Crystal	Symmetry	System	Method	Electron affinity [eV]
SrCaO4(100)	C2/m, no. 12	terminated by O over O and SrCa, from the bulk band edges	r²SCAN	1.8